rev-vdW-DF2//r2SCAN+rVV10 predicts that the etch step (*O)3Si(OH) + HF(g) → (*O)2SiF(OH) + *OH (HF breaking the Si-O back bond, with a neighbouring group of the surface as the proton's relay) on a-SiO₂ slab carrying 1.4 free OH per nm² of surface (Si site with initial Si-O bond lengths of 1.62, 1.63, 1.65 and 1.66 Å, cleavage of the 1.63 Å bond, 1.45 nm² surface cell) (remark: not checked against measurements; one patch of a glass that a learned potential made; one site of one small amorphous model; the surface is metastable, as it has a lower form) has a reaction energy from separated reactants to product at the most favorable site found of -1.77 eV. RPBE//rev-vdW-DF2 gives AlH(CH₃)I* → Al(CH₃)I* + H* on Al/Cu-terminated η2-CuAl(001) (axes b < c < a) (remark: this method puts whole depositions too far uphill) a surface reaction energy ΔE, each adsorbate in its own cell of 0.31 eV. r2SCAN+rVV10//rev-vdW-DF2 gives Si₃H₈* → SiH₃SiHSiH₃* + H* over Si-terminated CoSi₂(111) in the presence of 3.6 CO per nm² (1.12 nm² surface supercell) (remark: not checked against measurements; an adsorbed state may be short-lived) a surface reaction energy ΔE, each adsorbate in its own cell of -0.86 eV. optB88-vdW//rev-vdW-DF2 gives SiH₂I₂* → SiHI₂* + H*, Co/Si-terminated CoSi(100), 2.6 acac nm⁻² precoverage (1.56 nm² cell, acac: acetylacetonate) (remark: not checked against measurements; it may split as it lands) a surface reaction energy ΔE, each adsorbate in its own cell of -0.15 eV.